DFT results

crystal & system & functional & remark & core-level Al 2p3/2 binding-energy shift (relative to Al bonded to 3 C in gaseous AlEt3) [eV] \\
\hline
non-crystalline SiO2 carrying 4.1 Si-CH3 terminations per nm² of surface & Al atom (bonded to 3 C, and to O of the surface) of intact adsorbed AlEt3, surface concentration Γ = 0.69 nm⁻² & PBEsol ΔSCF on r2SCAN+rVV10 geometries & not checked against measurements; one small patch, and a learned potential made the glass; at best metastable, as a reacted form is lower & -1.98 \\